According to ωB97M-V//r²SCAN+rVV10, adsorption structure of CF3 on bare, non-hydroxylated α-Al2O3(0001) (molecular adsorption, coverage 0.73 nm⁻²) (remark: not checked against measurements) has an adsorption energy, defined as E(adsorbate/surface) − E(surface) − E(free adsorbate) of -0.41 eV.

At the r²SCAN+rVV10 level, the etch step (*Si)SiF3 + H2O(g) → *SiH + SiF3(OH)(g) (H2O breaking the last Si-Si back bond; once the site has reacted with 2 F2) on Si(100)-(2×1), with one F on each dimer atom (1.18 nm² cell) (remark: the saddle covers only a later part of the step) shows a Si-O distance at the transition state (a bond that the reaction forms) of 1.70 Å, a Si-H distance at the transition state (a bond that the reaction forms) of 2.62 Å, an oxygen–hydrogen separation in the transition state for the bond that breaks of 1.01 Å, a TS bond distance of the Si–Si bond cleaved in the reaction of 4.11 Å and a lower limit on the imaginary-mode frequency νi at the saddle point of 502 cm-1.

At the CCSD(T)//ωB97X-D3(BJ) level, gaseous ScF3 (name: scandium trifluoride) (remark: not checked against measurements) shows an ionisation energy (vertical) of 14.51 eV, a vertical electron affinity EA_v of 0.74 eV, an adiabatic electron affinity (AEA) of 0.99 eV and a negative-ion vertical detachment energy of 1.29 eV.

At the ωB97M-V//r²SCAN+rVV10 level, the etch step *Hf + *OH + HF(g) → *Hf-F + H2O(g) (HF turning OH into H2O) on surface-hydroxylated m-HfO2(-111), θ(terminal OH) = 2.3 nm⁻², θ(bridging OH) = 2.3 nm⁻² (1.31 nm² surface cell) (remark: not checked against measurements; a barrierless path may exist; a better way to the gas may need less; a higher saddle may lie on the way; a lower path may exist; the saddle covers only a later part of the step) shows an overall barrier including desorption (largest rise from any state to a later one) of 1.16 eV.

At the ωB97M-V//ωB97X-D3(BJ) level, the gas-phase DEA reaction Si2Br6 + e⁻ → SiBr3SiBr2 + Br⁻ (parent molecule: hexabromodisilane) (remark: not checked against measurements) shows a thermodynamic energy threshold E_thr at 0 K of 0.52 eV.

At the RPBE//rev-vdW-DF2 level, the reaction Mo(C6H6)(CO)3* + O* → Mo(cyclo[CCHCHCHCHCH])(CO)3* + OH* on Mo(110) shows an energy barrier measured from the isolated adsorbed reactants of 2.66 eV.

At the DFT (r2SCAN) level, V_PtV_Si in tetragonal Pt2Si (diplatinum silicide) (I4/mmm) (remark: not checked against measurements; a lower path may exist) shows a ΔVm (c axis) of -4.5 Å³, a Vineyard attempt frequency along c of 290 THz and an absolute value of the imaginary vibrational frequency at the transition state for the jump along the c axis of 3.4 THz.

At the r²SCAN+rVV10 level, an O atom (in C6H18N3O3Zr; bonded to 2 O) of the adsorbed product of the step O-Zr(NMe2)3* + O3 → O-Zr(NMe2)2(NMeCH2-OOOH)* (earlier: Zr(NMe2)4 binds at O-H and loses NMe2 as HNMe2) on OH-terminated m-ZrO2(-111) (4.5 bridging OH nm⁻²) (areal coverage of 0.75 per square nanometer) (remark: the product may have lower forms) shows a shortest O–O bond of 1.43 Å, a length of the longest oxygen–oxygen bond of 1.47 Å and a height along the surface normal, measured from the adsorbate-free slab's topmost heavy atom of 2.1 Å.

According to r²SCAN+rVV10, zinc blende AlN with Li on 16.7% of the cation sites and V on 16.7% of the cation sites (stress-free, one quasi-random Al32Li8V8N48 cell) (remark: an electronic state is unsure) has a mean qB(Al) of 2.49 e, a mean qB(V) of 1.97 e, a mean qB(Li) of 0.87 e and a mean qB(N) of -2.13 e.

According to PBE0-D3(BJ)//ωB97X-D3(BJ), the gas-phase dissociative electron attachment e⁻ + GeH2FCl → GeH2Cl + F⁻ (remark: not checked against measurements) has a thermodynamic energy threshold E_thr at 0 K of 1.99 eV.

According to ωB97X-D3(BJ), gaseous SnFBr⁺ (doublet, cation of: bromofluorotin) has a Hirshfeld charge of the tin atom of 1.01 e, a Hirshfeld charge of the fluorine atom of -0.19 e, a Hirshfeld charge of the bromine atom of 0.17 e, an unpaired spin population on tin from Hirshfeld analysis of 0.50, an unpaired spin population on fluorine from Hirshfeld analysis of 0.12 and an unpaired spin population on bromine from Hirshfeld analysis of 0.38.

At the HSE06 ΔSCF on r²SCAN+rVV10 geometries level, a Hf atom (in Cl3H2HfO3Zr; bonded to 3 O, and to 2 O of the surface) of the adsorbed product of the step Hf-O-H* + ZrCl4 → Hf-O-ZrCl3* + HCl (earlier: HfCl4 binds at O-H and loses Cl as HCl, then H2O replaces the grafted group's Cl with OH, releasing HCl (three times)) on OH-terminated α-cristobalite SiO2(101) bearing 4.9 single Si–OH groups per square nanometer (areal coverage of 0.61 per square nanometer) (remark: not checked against measurements; the product may have lower forms; less sure for a transition metal in a compound) shows a XPS chemical shift of Hf 4f7/2 vs. Hf bonded to 4 Cl in HfCl4(g) of -1.13 eV.

At the detailed balance with unit sticking on optB88-vdW//rev-vdW-DF2 level, cyclo[CH2CH2CH2CH2CHCH] adsorbed on Ru(10-11) (remark: the same calculation in rev-vdW-DF2 missed its lab check on binding energies) shows a log10 of the desorption rate constant in s⁻¹ at 200 °C of -0.1, a log10 of the desorption rate constant in s⁻¹ at 300 °C of 2.9 and a log10 of the desorption rate constant in s⁻¹ at 400 °C of 5.0.

According to ωB97M-V/SMD//B3LYP-D4 with no outer waters, the coordination change in water from six-coordinate octahedral [SnCl3(OH)(H2O)2] to five-coordinate trigonal bipyramidal [SnCl3(OH)(H2O)] (both in the singlet state) (reaction balanced with liquid water) (remark: not checked against measurements) has a standard Gibbs energy difference (products − reactants) at 25 °C of 19.9 kJ mol⁻¹.

At the PBEsol on r²SCAN+rVV10 geometries level, anatase TiO2:Y,Mo (2 Y and 1 Mo at Ti sites, 8-formula-unit cell) (energetically preferred among sampled configurations, mechanically free, P1 structure, axes a ≤ b of the anatase parent cell) (remark: not checked against measurements; the anatase cell is partly reconstructed) shows a mean Z*aa(Ti) of 6.03 e, an average Z*bb(Ti) of 6.03 e, an avg. Ti Born effective charge (BEC, cc component) of 4.69 e, a mean Z*aa(Y) of 4.33 e, an average Z*bb(Y) of 4.66 e and an avg. Y Born effective charge (BEC, cc component) of 4.55 e.

According to DFT (PBEsol), TiNiSi-type LaPtSn (Pnma) (r²SCAN geometry, b < a < c setting) has a ρ₀λ product along a (constant mean free path approximation) of 24.2 ×10⁻¹⁶ Ω m², a b-axis ρ₀λ figure of merit in the constant-mean-free-path approximation of 13.4 ×10⁻¹⁶ Ω m², a (ρ₀λ)_c, constant mean free path of 27.8 ×10⁻¹⁶ Ω m² and a ρ·λ (constant-MFP model, with ρ taken as 3/Tr σ) of 19.7 ×10⁻¹⁶ Ω m².

According to PBEsol on rescaled r²SCAN geometries, the bound H–vacancy pair, with the vacancy on the Si site, in cubic Mo3Si (trimolybdenum silicide) (Pm-3n) (hydrogen absorbed from gaseous H2 at a site bordered by 3 Mo, counting the cost of creating the vacancy by moving one Si to its elemental phase) (remark: not checked against measurements) has an E_sol (no ZPE) of 3.39 eV and an E_sol incl. r2SCAN ZPE of 3.43 eV.

At the ωB97M-V//ωB97X-D3(BJ) level, the gas-phase ligand exchange TiCl4 + AlH(CH3)2 → TiHCl3 + Al(CH3)2Cl (remark: not checked against measurements) shows a ΔH of reaction at 298 K of -12.2 kJ mol⁻¹, a ΔG of reaction at 100 °C and 1 bar of -18.4 kJ mol⁻¹, a ΔG of reaction at 200 °C and 1 bar of -20.1 kJ mol⁻¹, a ΔG of reaction at 300 °C and 1 bar of -21.8 kJ mol⁻¹ and a ΔG of reaction at 400 °C and 1 bar of -23.5 kJ mol⁻¹.

At the hybrid DFT (HSE06) level, manganese replacing gallium (Mn_Ga) in wurtzite gallium nitride (P63mc) (charge -1, spin 5/2, about C3v symmetry, nucleus: Ga with 4 N at 1.95 Å, 5.18 Å from the atom with the most spin) shows a nuclear quadrupole coupling constant (NQCC) of gallium-69 of -1.44 MHz, an asymmetry parameter of the electric-field-gradient (EFG) tensor of 0.00, a spin-up minus spin-down electron count in the atom's Voronoi cell of 0.001 electrons, a s-projected spin magnetization within the atom's PAW sphere of 0.001 electrons and a local p-channel spin population (PAW-sphere projection) of 0.001 electrons.

At the HSE06 on r²SCAN+rVV10 geometries level, Hf0.5Zr0.5O2:Ge (Pca2₁, Ge on 6.25% of cation sites) ((001) epitaxial film, -3% biaxial strain, alloy modeled by one Hf15Zr15Ge2O64 SQS) (remark: not checked against measurements) shows a calculated band gap (counting any defect levels) of 5.38 eV.

According to r²SCAN on r²SCAN+rVV10 geometries, a (110) slab in vacuum with 4 cation layers cleaved from bulk α-PbO2-type TiO2 (space group Pbcn) (Miller indices referred to a 4.5 × 5.5 × 4.9 Å cell, clean surface) (remark: not checked against measurements) has a γ_surf (mean of both faces) of 1.17 J m⁻² and an absolute difference in E_vac between the top and bottom surfaces of 0.00 eV.

According to DFT (r2SCAN), an O atom (bonded to 1 In, 1 Ga and 1 Zn; to 2 In and 1 Ga without the defect; 3.49 Å from the defect) at interstitial H (charge +1; as a hydroxyl; nearest metals Zn at 2.5 Å, In at 2.6 Å, Ga at 2.9 Å, Zn at 2.9 Å and Zn at 3.1 Å) in amorphous InGaZnO4 quenched at 3 K/ps (remark: such values missed their lab check; a learned potential made the glass; includes a lasting rearrangement of the glass) has an electric quadrupole coupling constant C_Q of the O-17 nucleus of -4.51 MHz and an EFG tensor asymmetry of 0.85.

At the DFT (PBEsol) level, Hf0.5Zr0.5O2 (Pbcn, SG 60) (zero stress, one Hf16Zr16O64 special quasirandom structure (SQS)) shows a minimum pseudocubic lattice parameter of 4.944 Å, an intermediate axis length of the pseudocubic unit cell of 5.199 Å and a long-axis lattice parameter of the pseudocubic cell of 5.697 Å.

According to transition-state theory on HSE06-D3(BJ)//r²SCAN+rVV10, the reaction GeH4(g) → GeH3* + H* (dissociative adsorption) at the two atoms of one dimer (bare Si and bare Si) on clean Si(001)-(2×1) with a subsurface As atom under the reaction site (2.36 nm² surface cell) (remark: r2SCAN+rVV10 missed its lab check on barriers; its electronic state is in doubt) has a log10 of the rate constant in s⁻¹ from the adsorbed state at 800 °C of 10.2 and a log10 of the rate constant in s⁻¹ from the adsorbed state at 1000 °C of 10.6.